Simulation summary

Be1 O2 Zn1 [I-42d] by r2SCAN-L → enthalpy of formation -2.18 eV per atom
Ag1 F1 Pb1 Te1 [P4/nmm], under 3 GPa pressure by DFT-PBEsol → static εr 43.9
Hf2 S4 Se4 Sn1 Zr1 [C2/m] by rVV10 → enthalpy of formation -1.17 eV per atom
mercury(II) telluride (HgTe) [F-43m], under 4 GPa pressure by DFT-HSE06 → calculated minimum direct energy gap 0.195 eV [experiment: HgTe (F-43m) at ambient pressure: band gap 0.0 eV (300 K)]
AgAl3As2Te2 [P-4m2] by DFT-PBEsol (remark: without LO-TO splitting) → highest Γ-point phonon frequency 368 cm-1
Cd6 S3 Se2 Te1 [P3m1] by DFT-HSE06 → electron effective mass m* 0.13 m0
As3 Ga1 In5 P1 Sb2 [P1] by DFT-r2SCAN → enthalpy of formation -0.31 eV per atom
GaSeI [C2/m] by r2SCAN+D3(BJ) (remark: without LO-TO splitting) → highest Γ-point phonon frequency 284 cm-1
Hf1 Nb2 O8 Sr1 [C2/m] by HSE06+BSE → binding energy E_bind of the lowest momentum-direct exciton 1.204 eV, photon energy of the first optically allowed exciton resonance 4.642 eV, RI at 589 nm (incl. excitons) 1.951
ordered Ge0.75Si0.25 [R3m], +2% biaxial strain in (0001), no Poisson relaxation by AM05 (remark: doubtful: the gap is so narrow that the bands may be crossed or inverted) → calculated minimum direct energy gap 0.157 eV
sodium lanthanum oxide (NaLaO2) [R3m] by PET-MAD-S 1.6 (machine-learned potential) → mean atomic volume 17.3 Å^3/atom
F7 Rb1 Sc2 [Cmmm] by MS0 (remark: doubtful) → hole eff. mass (directional harmonic avg.) 4.835 m0